Computed values

| Crystal | Space group | System | Method | Remark | Result |
|---|---|---|---|---|---|
| tetragonal CuAl$_{2}$ | I4/mcm | Ti_Al-F_i pair, θ phase structure, 96-site supercell, 3.93 Å apart, sharing 1 host neighbour, F beside 2 Al | r²SCAN | leaves out electrons at density maxima between the atoms | net Bader charge of titanium 1.13 e; net Bader charge of fluorine -1.02 e |
| clean (100) surface of TiN | - | surface Ti atom (bonded to 5 N, and to N of the adsorbate; 0.1 Å below the adsorbate-free surface's top heavy atom; one of 2 alike) beside the adsorbed product of the step Hf(NEtMe)4 → Hf(NEtMe)3* + NEtMe*, θ = 0.86 nm⁻² | r2SCAN on r2SCAN+rVV10 geometries | the product may have lower forms | Ti Bader charge (ground state) 1.77 e; Bader charge on Ti in the core-hole state, including the charge of the hole 1.39 e; spread of the Ti 2p3/2 initial-state shifts across like atoms (highest minus lowest) 0.07 eV |
| amorphous ZrO$_{2}$ film with TiN(001) top and bottom electrodes and 5.2 × 10¹⁴ cm⁻² of extra oxygen | - | Ti atom (bonded to 6 N at 2.07 to 2.16 Å; 4.3 Å into the electrode from the electrode's outer plane) in a stack | r²SCAN | one small model of the interface | Ti Bader charge (ground state) 1.82 e |
| tetragonal TiAl | P4/mmm | L10 structure | r²SCAN | - | Bader charge of Ti (on the site beside 4 Ti and 8 Al) 0.74 e; Bader charge of Al (on the site beside 4 Al and 8 Ti) -0.74 e |
| clean C54-TiSi$_{2}$(001) | - | surface Ti atom (bonded to 8 Si, and to Cl of the adsorbate; level with the adsorbate-free surface's top heavy atom) beside intact adsorbed HCl, θ = 0.64 nm⁻² | r2SCAN on r2SCAN+rVV10 geometries | the thin slab distorts; the surface is metastable, as it has a lower form; at best metastable, as a reacted form is lower | Ti Bader charge (ground state) 1.26 e; Bader charge on Ti in the core-hole state, including the charge of the hole 0.86 e |
| amorphous Ta2O5 between TiN(001) electrodes | - | Ti atom (bonded to 6 N at 2.10 to 2.14 Å; 4.2 Å into the electrode from the electrode's outer plane) in a stack | r²SCAN | one small model of the interface | Ti Bader charge (ground state) 1.82 e |
| bare anatase TiO2(101) | - | surface Ti atom (bonded to 6 O; 1.4 Å below the surface's top heavy atom; one of 6 alike) | r2SCAN on r2SCAN+rVV10 geometries | - | Ti Bader charge (ground state) 2.30 e; Bader charge on Ti in the core-hole state, including the charge of the hole 2.09 e |
| one Ti atom on a perfect, vacancy-free 1H-TaS$_{2}$ ML sheet (freestanding) | - | at its final position after adsorption | rev-vdW-DF2 | - | Q$_{B}$(Ti) 1.35 e; Hirshfeld magnetic moment of Ti 0.00 μB; net magnetic moment (spin) 0 μB; minimum Ti–S distance 2.23 angstrom; minimum Ti–Ta distance 2.97 angstrom |
| bare CoSi2(111), ending in a Si-Co-Si trilayer | - | Ti atom (bonded to 4 F, and to Co of the surface) of intact adsorbed TiF4, coverage 0.91 per nm² | r2SCAN on r2SCAN+rVV10 geometries | - | Ti Bader charge (ground state) 2.06 e; Bader charge on Ti in the core-hole state, including the charge of the hole 1.70 e; adsorbate Bader electron gain in the core-hole state (overstates charge transfer) 1.23 |
| hexagonal Re | P6$_{3}$/mmc | Ti diffusion via vacancies, replacing rhenium, with a rhenium-site vacancy as its partner | r²SCAN | - | net Bader charge of the Ti atom in the transition state 1.35 e; m_Ti at the TS 0.0 μB; V$_{rel}$ (saddle point) -1.9 Å³; shortest Ti–Re separation in the transition-state geometry 2.56 angstrom |
| monoclinic HfO2(010) between TiN(001) electrodes | - | Ti atom (bonded to 5 N at 2.05 to 2.15 Å and 1 O at 2.16 Å; bonded to the added O; in the electrode's outer plane) at interstitial O (2.1 Å into the monoclinic HfO2(010) from the electrode's outer plane) in a stack | r²SCAN | one small model of the interface; the stack has a lower, rebuilt form; includes a wider rearrangement of the stack; atoms move off their sites | Ti Bader charge (ground state) 1.88 e |
| cubic Cu | Fm$\bar{3}$m | substitutional Ti on the Cu site at the (111) extrinsic stacking fault | r²SCAN | - | Q$_{Bader}$(Ti), site nearest the fault plane 1.39 e; nearest-neighbour distance of Ti at the site closest to the fault plane 2.564 angstrom; net atomic charge of Ti from Bader analysis, far from the fault 1.38 e; d$_{NN}$(Ti) far from the fault 2.564 angstrom; ΔV$_{rel}$ at a site remote from the fault plane 5.2 Å³ |